DFT results

## orthorhombic HfZr3Ni4Au2 (space group Amm2, orthorhombic)
PET-OMat-S (machine-learned potential) results
Hill-averaged shear modulus G_H: 56.77 GPa
isotropic Young's modulus in the Voigt–Reuss–Hill (VRH) scheme: 151.4 GPa
maximum zone-centre phonon frequency ω_max of the modelled cell: 255.6 cm^-1
formation energy referenced to the P4/mbm phases of Hf2Ni2Au and Zr2Ni2Au: 1.208 meV/atom
Voigt-Reuss-Hill Poisson ratio ν_VRH: 0.333
speed of sound (longitudinal, polycrystalline): 4.558 km s⁻¹

## Sc8ZrN6 (space group R-3)
HSE12s results
density of states within about 0.4 eV of the Fermi energy: 0.305 states/eV per atom

## orthorhombic Sr2AgGa4Ge3 (space group C222, orthorhombic), In_{Ga} center (site 2 of 3), substitution level 1/12
optB88-vdW results
density of states within about 0.4 eV of the Fermi energy: 0.327 states/eV per atom

## cubic TiCoNiAl (space group F-43m, cubic), Au_{Co} center, substitution level 1/8
r2SCAN results
lattice parameter a: 5.859 Å
average distance from the dopant site to its 8 nearest neighbors: 2.625 Å
ΔV/V (per-atom volumes): 2.432 %

## monoclinic MgZn5O6 (space group P2, monoclinic), neutral V_{O} center (next to 4 Zn), vs. pure elements, 24 atoms/cell
PBEsol results
remark: doubtful: it relaxed to a cell whose proportions differ from the given one's by over 8%
formation energy E_f: 3.9 eV

## tetragonal Rb2OsCl4Br2 (space group I4/mmm, tetragonal), (101) slab, 11.6-Å-thick slab
HSE06 results
largest on-site spin moment: 1.640 Bohr magnetons

## hexagonal Sc2PBi (space group P6_3/mmc, hexagonal), (11-20) slab, 5.7-Å-thick slab
HSE06 results
conduction band minimum below the vacuum level: 4.1 eV

## monoclinic Pb2Sn2SeTe3 (space group C2/m, monoclinic)
PET-MAD-S 1.6 (machine-learned potential) results
Hill-averaged shear modulus G_H: 21.16 GPa
isotropic Young's modulus in the Voigt–Reuss–Hill (VRH) scheme: 54.08 GPa
Voigt-Reuss-Hill Poisson ratio ν_VRH: 0.278
speed of sound (longitudinal, polycrystalline): 3.110 km s⁻¹
S-wave velocity of the polycrystalline material: 1.724 km s⁻¹
elastic Debye temperature θ_D: 179.2 K

## orthorhombic NbTi3O8 (space group Pmm2, orthorhombic), neutral V_{Ti} center (site 3 of 3), vs. pure elements, 24 atoms/cell
PET-MAD-S 1.6 (machine-learned potential) results
formation energy E_f: 10.2 eV

## HgGeSb2 (space group I-42d)
PET-OMat-S+D3(BJ) (machine-learned potential) results
formation energy from the elements: 0.1 eV per atom

## rhombohedral ordered CdS0.5Se0.5 (space group R3m, rhombohedral), neutral V_{Cd} center (site 4 of 8), vs. pure elements, 48 atoms/cell
r2SCAN results
formation energy E_f: 3.9 eV

## trigonal Nb2W2Mo3C7 (space group P3m1, trigonal), Ag_{Mo} center (site 2 of 3), 16.7% Ag-doped
SG4 results
density of states within about 0.4 eV of the Fermi energy: 0.363 states/eV per atom

## tetragonal Sr4Ni2Pt6Si7Ge (space group I-42m, tetragonal)
PBEsol results
density of states within about 0.4 eV of the Fermi energy: 0.519 states/eV per atom
formation energy referenced to the P-4m2 phases of Sr2NiPt3Si4 and Sr2NiPt3Ge4: 3.250 meV/atom

## tetragonal LaRhC2 (space group P4_1, tetragonal), neutral V_{Rh} center, vs. pure elements, 32 atoms/cell
PBEsol results
formation energy E_f: 2.3 eV

## rhombohedral ordered Cd0.4Zn0.6Te (space group R3m, rhombohedral)
DD-r²SCANH results
calculated widest gap in the density of states around E_F: 1.968 eV
calculated HOMO-LUMO energy gap ΔE_HL: 1.968 eV
observed: Cd0.4Zn0.6Te (alloy, zincblende, F-43m): optical gap 1.7 eV (film, direct, thermally evaporated, annealed at 400 C in Ar, UV-VIS-NIR spectroscopy)

## monoclinic SnTaO3 (space group C2, monoclinic), In_{Sn} center (site 2 of 2), substitution level 1/6
r2SCAN results
lattice parameter a: 5.305 Å
b-axis length: 9.215 Å
c-axis lattice parameter: 7.063 Å
average distance from the dopant site to its 2 nearest neighbors: 2.338 Å
ΔV/V (per-atom volumes): 0.218 %